Computed values

HSE06 on r2SCAN geometries predicts that 1/6[11$\bar{2}$](111) slip in Ge (Fd$\bar{3}$m) (glide set, 2% biaxial tensile strain in the slip plane) (remark: not checked against measurements) has a unstable stacking fault energy (relaxed only along the normal) of 1602 mJ/m² and a fault energy after the whole slip (relaxed only along the normal) of 73.0 mJ/m². r2SCAN gives 1/2[1$\bar{1}$0](111) slip in InAs (F$\bar{4}$3m) (glide set) (remark: not checked against measurements) a unstable stacking fault energy (also relaxed sideways) of 1043 mJ/m² and a fraction of the slip at the energy's maximum (also relaxed sideways) of 0.25. r2SCAN gives 1/2[1$\bar{1}$0](111) slip in GaSb (F$\bar{4}$3m) (glide set) (remark: not checked against measurements) a unstable stacking fault energy (relaxed only along the normal) of 2714 mJ/m², a fraction of the slip at the energy's maximum (relaxed only along the normal) of 0.48 and a greatest restoring stress (relaxed only along the normal) of 25.63 GPa. r2SCAN gives 1/2[1$\bar{1}$0](111) slip in BAs (F$\bar{4}$3m) (shuffle-set slip, 2×10²⁰ conduction electrons per cubic centimeter) (remark: not checked against measurements) a unstable stacking fault energy (also relaxed sideways) of 2851 mJ/m² and a fraction of the slip at the energy's maximum (also relaxed sideways) of 0.5.